Calculated properties

When a Sn atom occupying an Al lattice site in Ge<sub>2</sub>SbAlTe<sub>5</sub> (#156) (1 in every 4 substituted) is calculated with GGA-PBEsol (remark: doubtful: it includes the strain energy of another functional's geometry), the substitutional energy is 0.41 eV.